Calculated properties

formula	symmetry	functional	result
Cu	I4/mmm	optB88-vdW	density of states N(E) averaged over approximately EF ± 0.2 eV 0.311 states/eV per atom; average Fermi velocity 10.99 10⁵ m/s
Ir2ZnGa	Fm-3m	PBEsol	density of states N(E) averaged over approximately EF ± 0.2 eV 0.246 states/eV per atom; average Fermi velocity 9.556 10⁵ m/s; Voigt–Reuss–Hill shear modulus 108.2 GPa; Hill-averaged Young's modulus 283.8 GPa; C11 367.7 GPa; C12 191.6 GPa